Computed values

| compound | system | theory | remark | C 1s chemical shift of binding energy relative to C bonded to 3 H and N in free-molecule Mo(NMe2)4 [eV] |
|---|---|---|---|---|
| (101) face of alpha-cristobalite SiO₂ carrying 4.9 hydroxyls per square nanometre as single silanols | C atom (in a molecule with no bond to the surface; bonded to 3 H and N; one of 8 alike) of intact adsorbed Mo(NMe2)4, adsorption density 0.61 nm⁻² | PBEsol ΔSCF on r²SCAN+rVV10 geometries | not checked against measurements | 0.06 |